First-principles data

According to r²SCAN ΔSCF on r²SCAN+rVV10 geometries, a W atom (bonded to 5 Cl, and to O of the surface) of intact adsorbed WCl5 on Ir(111), with a quarter layer of O in fcc hollows (2×2) (coverage 0.98 per nm²) (remark: its lab check passed, but had no case like this; its calibration, in a metal, may not carry over; a bond of the surface opens; less sure for a transition metal in a compound) has a W 4f7/2 binding energy (referenced to the Fermi level, calibrated to one measured line) of 33.24 eV.
At the HSE06 level, V_O with 2 N substituting for 2 adjacent O, near the amorphous Al<sub>2</sub>O<sub>3</sub>/amorphous InGaZnO<sub>4</sub> interface (0.2 Å into the a-InGaZnO<sub>4</sub> from interface 1) (remark: one site in one model; one charge is only metastable; the defect moves or rebonds away from this site; includes a wider rearrangement of the stack; an unsure charge correction; this method missed its lab check) shows a trap energy E<sub>T</sub> − E<sub>V</sub> for the +4/+3 transition, with respect to the a-InGaZnO<sub>4</sub> valence band of 3.24 eV.
According to r2SCAN, an In atom (neighbours O at 2.16, 2.23, 2.26, 2.27 and 2.29 Å; H at 1.80 Å; nearest metal Ga at 3.17 Å; 1.8 Å from the defect) at an O vacancy holding one H (charge -1; as H on metal; the missing O was bonded to 3 In; nearest metals In at 1.6 Å, In at 2.1 Å, In at 2.2 Å, Ga at 2.9 Å and Ga at 3.5 Å) in amorphous InGaZnO4 (cooled at 3 K/ps) (remark: not checked against measurements; a learned potential made the glass; metals trap two of the electrons, and in HSE06 such forms are almost never as stable as charge +1; without the cell's charged background, about 0.2 eV higher per unit of positive charge; with the core hole its sign may differ) has an initial-state In 1s core-level shift (CLS) from the mean In binding energy in the defect-free film of 0.23 eV and an initial-state In 1s core-level binding energy shift relative to the same atom in the defect-free structure of 0.11 eV.
According to transition-state theory on rev-vdW-DF2//r²SCAN+rVV10, dimethylbis(methylcyclopentadienyl)hafnium adsorbed on methylated amorphous SiO<sub>2</sub> as a model for SiOCH, with 2.8 Si–CH<sub>3</sub> nm⁻² and 1.4 OH nm⁻² (slab cell with a surface area of 1.45 nm²) (remark: not checked against measurements; one patch of a glass that a learned potential made; the slab may have a lower form) has an Arrhenius activation energy E<sub>a</sub>,des for desorption of the intact molecule, T = 250 °C of 0.62 eV, a log10(k<sub>des</sub>/s⁻¹) for molecular desorption at 150 °C of 10.3, a log10(k<sub>des</sub>/s⁻¹) for molecular desorption at 250 °C of 11.7 and a log10(k<sub>des</sub>/s⁻¹) for molecular desorption at 350 °C of 12.7.
At the LDA + Kubo-Greenwood on PBEsol geometries level, randomly placed Al atoms on Hf sites in Al<sub>3</sub>Hf intermetallic (space group I4/mmm) (D0₂₂ structure, 6.2 defects per 100 lattice sites, i.e. 25% of the Hf sublattice, static lattice, directionally averaged) (remark: not checked against measurements) shows a residual resistivity ρ<sub>0</sub> of 99.6 micro-ohm cm and a residual electrical resistivity normalized by defect concentration of 16 μΩ cm per % of sites.
At the HSE06 on r²SCAN geometries level, an In atom (bonded to 5 O; 3.74 Å from the defect) at interstitial H (charge -1; as H on metal; nearest metals Zn at 1.6 Å, Zn at 1.7 Å, In at 2.6 Å, In at 2.7 Å and In at 3.5 Å) in amorphous phase of In-Ga-Zn-O with 3:1:1 cation stoichiometry (remark: such values missed their lab check, which had only other elements; a learned potential made the glass; usually not the lowest form at this charge; includes a lasting rearrangement of the glass) shows an indium-115 quadrupolar coupling C_Q of -286 MHz.
At the scalar-relativistic MP2 level, an isolated Ti⁰–Fe⁰ atom pair (zero of energy at infinitely separated atoms, lowest electronic state obtained) (remark: not checked against measurements) shows a V(r = 0.6 Å) of 527.8 eV, a V(r = 0.7 Å) of 275.3 eV, a V(r = 0.8 Å) of 149.4 eV and a V(r = 0.9 Å) of 82.22 eV.
At the RPBE//rev-vdW-DF2 level, the reaction MoO2Cl2* + SiH3* → MoO2Cl* + SiH3Cl* on Mo(321) (remark: this method puts whole depositions too far uphill) shows a reaction energy relative to isolated adsorbed species, without coadsorbate interactions of 1.11 eV.
According to DD-r²SCAN, a complex of a missing Si atom and a F interstitial (v<sub>Si</sub>–F<sub>i</sub>) in zinc-blende GeSi (ordered alloy, total magnetic moment 0 μB for q = +1 and 1 μB for q = 0) (remark: the same atoms are lower as another defect; such values missed their lab check) has a relaxation energy in charge state +1, from the equilibrium geometry of charge state 0 of 0.16 eV, a Huang–Rhys factor on the q = +1 potential energy surface, starting from the q = 0 structure of 13, a ħω_eff, charge state q = +1, along the +1/0 configuration coordinate of 12 meV, a relaxation energy in charge state 0, from the equilibrium geometry of charge state +1 of 0.15 eV, a Huang–Rhys factor on the q = 0 potential energy surface, starting from the q = +1 structure of 13 and a ħω_eff, charge state q = 0, along the +1/0 configuration coordinate of 12 meV.
At the rev-vdW-DF2 level, the reaction MoF6* + Si* → MoF5* + SiF* on Si-terminated Mo3Si(110) (remark: this method puts whole depositions too far uphill) shows a reaction energy relative to isolated adsorbed species, without coadsorbate interactions of -1.22 eV.
At the HSE06-D3(BJ) on r²SCAN+rVV10 geometries level, one H2O molecule on free-standing graphene with a divacancy whose 4 rim atoms are replaced by O (remark: r2SCAN+rVV10 missed its lab check on the few such cases measured; partly strain, at r2SCAN+rVV10's lattice constant) shows a transition-state energy E<sub>TS</sub> for crossing the membrane, relative to the free gas of 4.27 eV and a penetration barrier relative to the physisorption minimum of 4.48 eV.
At the r²SCAN+rVV10 level, one H2 molecule in Al<sub>2</sub>SiO<sub>5</sub> in non-crystalline form (TS geometry, bottleneck site of one supercell, within a ring formed by 5 Al, 1 Si and 6 O atoms, centred 1.75 Å from the closest atom of the undistorted network, shortest contact H···O = 1.90 Å) (remark: a learned potential made the glass) shows a q<sub>Bader</sub>(molecule) of -0.03 e, a molecular bond length of 0.741 Å, a largest shift in position of a host atom of 0.39 Å and a strain energy E<sub>strain</sub> of the host glass of 0.55 eV.
At the r2SCAN level, Cl occupying the oxygen site in amorphous 2:1:1 In-Ga-Zn oxide (O site, originally CN = 3 with r(O–In) = 2.02, 2.06, 2.12 Å, E<sub>C</sub> − E<sub>F</sub> = 0, w.r.t. ½Cl<sub>2</sub> and ½O<sub>2</sub>) (remark: a learned potential made the glass; not checked against measurements; one site in one model) shows a formation energy of the defect in the +1 charge state of 1.66 eV.
According to r²SCAN on r²SCAN+rVV10 geometries, a surface Ni atom (bonded to 6 Si, and to Ti of the adsorbate; 1.2 Å below the adsorbate-free surface's top heavy atom; one of 2 alike) beside reacted TiCl4 (split into Cl3Ti (on Ni and Si) and Cl (on Si)) on clean NiSi(010) (Pnma setting, b the shortest axis) (adsorbate coverage of 0.89 per nm²) (remark: the thin slab distorts; the surface is metastable, as it has a lower form; other products may be lower) has a ground-state q<sub>Bader</sub>(Ni) of -0.47 e, an atoms-in-molecules (AIM) charge on Ni with the core vacancy present and its charge counted of -0.11 e and a difference between the highest and lowest initial-state Ni 2p3/2 shifts of like atoms of 0.13 eV.
According to transition-state theory on optB88-vdW//r²SCAN+rVV10, the reaction N-H* + ZrCl4 → N-ZrCl3* + HCl on amorphous Si3N4 with 4.3 NH2 and 4.3 NH per nm² (1.16 nm² cell, gas at 10 Pa) (remark: r2SCAN+rVV10 missed its lab check on sticking probabilities; an unconfirmed saddle; its edge-sharing tetrahedra may be unusually reactive; one patch of a glass that a learned potential made; the slab has a lower form; with estimated vibrations) has a base-10 logarithm of the per-site net rate in s⁻¹ at 150 °C, assuming no competing reactions of -0.2, a base-10 logarithm of the per-site net rate in s⁻¹ at 250 °C, assuming no competing reactions of 2.4, a base-10 logarithm of the per-site net rate in s⁻¹ at 350 °C, assuming no competing reactions of 3.8 and a base-10 logarithm of the per-site net rate in s⁻¹ at 450 °C, assuming no competing reactions of 4.0.
At the r²SCAN+rVV10//rev-vdW-DF2 level, SiBrI<sub>2</sub>(ads) → SiBrI(ads) + I(ads) on Si-terminated C54-phase TiSi<sub>2</sub>(111) (remark: not checked against measurements) shows a reaction energy relative to isolated adsorbed species, without coadsorbate interactions of -0.21 eV.
According to rev-vdW-DF2, the reaction AlH(N(CH3)3)* → AlH* + N(CH3)3* on Al-terminated θ-CuAl2(001) has a TS Al···N distance (bond cleavage) of 3.30 Å, a ν<sub>imag</sub> of the transition state (magnitude, slab frozen) of 27 1/cm, a net Bader charge on the adsorbate in the activated complex of -0.25 e and a ZPVE correction to the forward barrier height of -0.07 eV.
At the optB88-vdW//rev-vdW-DF2 level, the reaction W(CH2)* → W* + CH2* on W(110) (remark: the same calculation in rev-vdW-DF2 missed its lab check) shows a forward activation barrier from the adsorbed reactant of 0.21 eV.
According to ωB97M-V//ωB97X-D3(BJ), the gas-phase dissociation SiCl2(NEt2) → SiCl(NEt2) + Cl (remark: not checked against measurements) has a dissociation energy at 0 K of 2.59 eV.
According to r2SCAN, a Zn atom (bonded to 4 O; 3.97 Å from the defect) at an O vacancy holding two H (charge 0; as two H on metals; the missing O was bonded to 3 In and 1 Zn; nearest metals In at 2.0 Å, In at 2.5 Å, Zn at 2.5 Å, In at 2.7 Å and In at 2.8 Å) in amorphous In-Ga-Zn oxide (In:Ga:Zn = 5:1:3) (remark: not checked against measurements; a learned potential made the glass; includes a lasting rearrangement of the glass; with the core hole its sign may differ) has an initial-state Zn 1s core-level shift (CLS) from the mean Zn binding energy in the defect-free film of 0.26 eV and an initial-state Zn 1s core-level binding energy shift relative to the same atom in the defect-free structure of 0.24 eV.
According to r2SCAN, an In atom (with a share of the trapped electrons; neighbours O at 2.08, 2.35, 2.35 and 2.48 Å; nearest metal In at 2.87 Å; 2.06 Å from the defect) at an O vacancy holding one H (charge -1; as H on metal; the missing O was bonded to 3 In; nearest metals In at 2.1 Å, In at 2.1 Å, In at 2.2 Å, Ga at 3.3 Å and In at 3.3 Å) in amorphous phase of In-Ga-Zn-O with 2:1:2 cation stoichiometry (remark: such values missed their lab check, which had only other elements; a learned potential made the glass; metals trap two of the electrons, and in HSE06 such forms are almost never as stable as charge +1) has an indium-115 quadrupolar coupling C_Q of -395 MHz and a η (EFG) of 0.30.
According to PBEsol on r²SCAN geometries, the antiphase boundary on (110) in GaP (gallium(III) phosphide) (space group F-43m) (laterally shifted from the ideal geometry, p = 2×10²⁰ cm⁻³) (remark: not checked against measurements) has a fault energy per unit area of 472 mJ/m².
At the optB88-vdW//rev-vdW-DF2 level, the elementary step CCHCHC* + * → CHCHC* + C* on Rh(111) (remark: the same calculation in rev-vdW-DF2 missed its lab check) shows a forward activation barrier from the adsorbed reactant of 1.56 eV.
At the ωB97M-V/C-PCM//B3LYP-D4 level, Si-O bond breaking by OH⁻(aq) in SiO<sub>2</sub> modeled as a Si(OH)<sub>3</sub>-OSi(OH)F<sub>2</sub> cluster (associative pathway, 3 additional explicit waters, etchant concentration 1 mol/L) (remark: this method missed its lab check) shows a Gibbs free energy barrier at 25 °C (largest rise from the reactants or any preceding minimum) of 73.5 kJ/mol and a log₁₀(k<sub>TST</sub>/s⁻¹) per bond (25 °C, [etchant] = 1 M) of -0.1.
According to ωB97M-V/SMD//B3LYP-D4, the cleavage of the Si–Si bond in the Si cluster model Si(OH)<sub>2</sub>F-SiH<sub>3</sub> by aqueous HF<sub>2</sub>⁻ (associative pathway, 3 additional explicit waters, etchant concentration 1 mol/L) (remark: this method missed its lab check; the change with temperature is unreliable) has a Gibbs free energy barrier at 80 °C (largest rise from the reactants or any preceding minimum) of 72.5 kJ/mol and a log₁₀(k<sub>TST</sub>/s⁻¹) per bond (80 °C, [etchant] = 1 M) of 2.1.
According to PBEsol + Boltzmann transport with a constant mean free path, LaNi<sub>2</sub>Sn<sub>2</sub> intermetallic (space group P4/nmm) (geometry optimized at the r²SCAN level) (remark: not checked against measurements) has an orbital contribution to the transverse MR ratio (3-axis avg., B·λ = 100 T·nm) of 2.5 %, an orbital contribution to the transverse MR ratio (3-axis avg., B·λ = 1000 T·nm) of 57 %, a longitudinal orbital magnetoresistance Δρ/ρ at Bℓ = 100 T nm, averaged over three axes of 1.0 % and a longitudinal orbital magnetoresistance Δρ/ρ at Bℓ = 1000 T nm, averaged over three axes of 14 %.
At the scalar-relativistic LDA level, an isolated He⁰–Tl⁰ atom pair (zero of energy at infinitely separated atoms, lowest electronic state obtained) (remark: not checked against measurements; lacks spin-orbit coupling, which matters here) shows a V(r = 1.2 Å) of 11.48 eV, a V(r = 1.3 Å) of 7.702 eV, a V(r = 1.4 Å) of 5.200 eV, a V(r = 1.5 Å) of 3.521 eV, a V(r = 1.6 Å) of 2.381 eV and a V(r = 1.8 Å) of 1.065 eV.
At the ωB97X-D3(BJ) level, gaseous GaMe(OSiH3) (name: methyl(siloxo)gallium) shows a zero point energy (ZPE) of 1.762 eV.
According to transition-state theory on r²SCAN+rVV10, the reaction MoO2Cl2 → MoO2Cl* + Cl* on pristine TiN(100) (cell footprint 1.16 nm², gas pressure set to 10 Pa) (remark: this method missed its lab check on sticking probabilities; the product can fall back, so it assumes a further step that takes 1 s) has a base-10 logarithm of the per-site net rate in s⁻¹ at 150 °C, assuming no competing reactions of -6.7, a base-10 logarithm of the per-site net rate in s⁻¹ at 250 °C, assuming no competing reactions of -5.3, a base-10 logarithm of the per-site net rate in s⁻¹ at 350 °C, assuming no competing reactions of -4.4 and a base-10 logarithm of the per-site net rate in s⁻¹ at 450 °C, assuming no competing reactions of -3.7.
According to B3LYP-D4/C-PCM, TS1 for H<sub>3</sub>PO<sub>4</sub>-assisted Si–N hydrolysis of Si(NH<sub>2</sub>)(OH)<sub>2</sub>-NHSiH<sub>3</sub> (Si3N4 cluster model) in water (3 further explicit waters, etchant at 1 mol/L, associative path; at this point: Si-O forms) has a Si-N bond distance (bond to the leaving group) of 1.696 Å, an unsigned wavenumber of the imaginary mode of 58 1/cm, an incipient Si–O bond length of 2.788 Å and a forming bond–leaving group bond angle of 79 deg.
At the rev-vdW-DF2 level, the dissociation of adsorbed CH<sub>3</sub>CH<sub>2</sub>I into adsorbed CH<sub>2</sub>CH<sub>2</sub>I and H on CH<sub>3</sub>-precovered Ru(0001) (5.9 CH<sub>3</sub> per nm²) (lateral cell area: 1.02 nm²) (remark: this method missed its lab check on clean surfaces' barriers; the saddle is mainly another motion than the bond's breaking; further bonds break past the saddle; the top lies below the separated reactants or products) shows a forward activation barrier from the adsorbed reactant of 0.00 eV.
At the HSE06 level, La3Pt4 (space group R-3) (r2SCAN structure) shows a Sharvin conductance per unit area through the (0001) plane of 0.335 ×10¹⁵ S/m², a Sharvin conductance per unit area through the (10-10) plane of 0.225 ×10¹⁵ S/m², a Sharvin conductance per unit area through the (11-20) plane of 0.222 ×10¹⁵ S/m² and a Sharvin conductance per unit area through the (10-11) plane of 0.315 ×10¹⁵ S/m².